Computed values

We ran PBEsol on β-CN$_2$Sr(10$\bar{1}$0) surface (R$\bar{3}$m, No. 166) (5.7 Å thin film) and found that its ionisation energy is 3.88 eV.